DFT results

- hydrogen interstitial near the interface between orthorhombic HfO2(100) and amorphous SiO2, distance to interface 2 = 1.5 Å, in a-SiO2, CN(O) = 1 at q = +1, CN(Hf) = 1 and CN(Si) = 1 at q = -1: DFT (r2SCAN) (remark: one site in one model; a metastable level in HSE06; the H stays a proton, with its electrons on the stack's own atoms; its depth differs with its charge; the same calculation in HSE06 missed its lab check) Et − EV (0/-1, o-HfO2) 1.91 eV